Computed values

cubic Laves phase CuBe2 (311) by PBE → surface energy 2.27 J/m²